Computed values

Task: estimate the PBE+U result for NaVF4 (space group #14).
Answer: lattice constant a 8.091 Å, lattice constant b 5.419 Å, lattice constant c 7.687 Å and β of the conventional cell 101.8 °

Q: What does PBEsol give for AuCuSn2 (space group Imm2)?
A: The lattice constant a is 4.226 Å, the lattice constant b is 21.11 Å, the lattice constant c is 7.352 Å, the density is 10.09 g/cm³, the mean distance to the nearest neighbour is 2.650 Å and the shortest distance from Au to its first shell of neighbours is 2.628 Å.

Task: estimate the PBE result for Al2NP (space group #115) (ε_biax = +2.4% in the (110) plane).
Answer: lattice constant a 3.506 Å, lattice constant c 5.033 Å, density 2.658 g/cm³, mean distance to the nearest neighbour 2.093 Å, shortest distance from N to its first shell of neighbours 2.017 Å and longest distance from N to its first shell of neighbours 2.017 Å

Q: What does PBEsol give for Pt3Cd3Sn2 (space group #6) (+2% [001] uniaxial strain)?
A: The lattice constant a is 5.708 Å, the lattice constant b is 4.249 Å, the lattice constant c is 6.378 Å, the density is 12.47 g/cm³, the mean distance to the nearest neighbour is 2.708 Å and the shortest distance from Sn to its first shell of neighbours is 2.633 Å.

Q: What does r²SCAN give for Zn6SeSTe4 (space group #21)?
A: The lattice constant a is 5.937 Å, the lattice constant b is 17.65 Å, the lattice constant c is 5.937 Å, the density is 5.411 g/cm³ and the mean distance to the nearest neighbour is 2.519 Å.

Q: What does r²SCAN give for TaW3Ag (space group Cm) (-1% uniaxial strain along [001])?
A: The lattice constant a is 13.41 Å, the lattice constant b is 4.594 Å, the lattice constant c is 2.690 Å, the density is 16.98 g/cm³, the mean distance to the nearest neighbour is 2.690 Å and the shortest distance from Ag to its first shell of neighbours is 2.690 Å.

Q: What does PBEsol give for Ag3Cu3In2 (space group #25) (-2% [100] uniaxial strain)?
A: The lattice constant a is 2.854 Å, the lattice constant b is 8.542 Å, the lattice constant c is 5.406 Å, the density is 9.373 g/cm³, the mean distance to the nearest neighbour is 2.647 Å and the shortest distance from Ag to its first shell of neighbours is 2.605 Å.

Q: What does PBE give for Sm3Co2In9 (space group C2/m)?
A: The lattice constant a is 16.95 Å, the lattice constant b is 4.639 Å, the lattice constant c is 10.71 Å and the β of the conventional cell is 129.1 °.